GLLB-SC run on BaSr2Ti3O9 (P4/mmm), +3% biaxial strain in the (100) plane finished: theoretical VBM–CBM gap = 3.68 eV
MS-PBEl run on GaFe₃Mg₂ (R-3m) finished: theoretical VBM–CBM gap = 0.00 eV
mBJ run on Zn₄Be₃S₅Se₂ (R3m), strained +6.75% in shear between [1-100] and [0001] finished: theoretical VBM–CBM gap = 3.87 eV
WC run on ordered Mg₀.₇₅Hg₀.₂₅S (P-43m) finished: theoretical VBM–CBM gap = 1.84 eV
DFT-HSE06 run on ordered Sc₀.₂₅Al₀.₇₅N (P-43m) finished: theoretical VBM–CBM gap = 4.49 eV
DFT-PBEsol run on WMoTl₂SrO₈ (R3m) finished: theoretical VBM–CBM gap = 3.51 eV
DFT-HSE06 run on RbReO4 (I41/a), +1% biaxial strain in the (100) plane finished: theoretical VBM–CBM gap = 5.82 eV
r²SCAN+SOC run on RhHgSi₂ (P4/nmm) finished: theoretical VBM–CBM gap = 0.00 eV
r²SCAN+D3(BJ) run on Pt₂TiS₅Se (P3m1), +1% biaxial strain parallel to (0001) finished: theoretical VBM–CBM gap = 0.25 eV
DFT-PBEsol run on Zr₄SiN₅ (R-3m) finished: theoretical VBM–CBM gap = 0.00 eV
PBE0 run on PbTe (P63/mmc), started as NiAs type finished: theoretical VBM–CBM gap = 0.98 eV; vs experiment: PbTe (cubic, Fm-3m): band gap = 0.31 eV (298 K)
DFT-HSE06 run on Bi2WO6 (Aea2), -1% biaxial strain in the (100) plane finished: theoretical VBM–CBM gap = 3.43 eV